Calculated properties

compound & symmetry & case & theory & remark & result \\
\hline
CaGa$_2$NP$_3$Si & Cm & - & r2SCAN & - & volume 18.4 Å³ per atom \\
Ga$_2$HfPd & P4/mmm & - & PBEsol & - & D(E) averaged from about 0.2 eV below to about 0.2 eV above E$_F$ 0.420 states/eV per atom; average v$_F$ 6.640 10⁵ m/s; Voigt–Reuss–Hill shear modulus 58.11 GPa; Young's modulus (Voigt–Reuss–Hill average) 153.2 GPa; C$_{11}$ 199.3 GPa; C$_{12}$ 123.5 GPa \\
Zn2N & Pnnm & - & HSEsol & - & calculated bandgap 0.00 eV \\
Br$_2$ClIn$_2$Rb & I4/mmm & - & HSE06 & - & volume 37.5 Å³ per atom \\
Pb3Si2 & R-3m & - & LDA & - & lowest optical-branch frequency at the BZ center (negative for an imaginary mode) 20.31 1/cm \\
B$_4$Co$_4$NbTa & Cmmm & - & optB86b-vdW & - & volume 9.6 Å³ per atom \\
MoNZr & P4/nmm & under 12 GPa pressure & PBEsol & - & D(E) averaged from about 0.2 eV below to about 0.2 eV above E$_F$ 0.407 states/eV per atom \\
AgBrCl$_3$Ga & P1 & - & GW (G0W0 from HSE06) & - & calculated bandgap 6.08 eV \\
Cd$_4$MgTe$_5$ & R$\bar{3}$m & - & GAM & - & formation enthalpy -0.14 eV atom⁻¹ \\
D022 vanadium trialuminide & - & (110)-plane biaxial strain: +0.5% & HSE06 & - & D(E) averaged from about 0.2 eV below to about 0.2 eV above E$_F$ 0.142 states/eV per atom; elastic strain energy 0.758 meV/atom; average in-plane stress (tensile positive) 1.677 GPa \\
HgMg$_3$Te$_4$ & P$\bar{4}$3m & - & PBEsol & - & highest Gamma-point phonon wavenumber of the calculated cell 263.5 1/cm; mixing enthalpy with respect to F$\bar{4}$3m HgTe and F$\bar{4}$3m MgTe 9.515 meV/atom \\
delta-AuSn & P6$_3$/mmc & [11$\bar{2}$0] axis strained uniaxially by +0.5% & PET-OMat-S (machine-learned potential) & without LO-TO splitting & highest optical phonon frequency at Γ 154 1/cm \\
rock-salt hafnium nitride & - & (111)-plane biaxial strain: -1% & PBEsol & - & ρ$_{0λ}$ within the basal plane 6.578 10⁻¹⁶ Ω m²; (ρλ)_c 6.444 10⁻¹⁶ Ω m²; elastic strain energy 3.437 meV/atom; average in-plane stress (tensile positive) -4.909 GPa \\
BBrCd$_2$ClO$_3$Tl & R3 & - & HSE06 & - & calculated bandgap 4.21 eV \\
AuSnSrZn$_2$ & I4mm & - & r2SCAN & without LO-TO splitting & highest optical phonon frequency at Γ 167 1/cm \\
ScAgS2 & C2 & - & PET-OMAD-S (machine-learned potential) & - & formation enthalpy -1.26 eV atom⁻¹ \\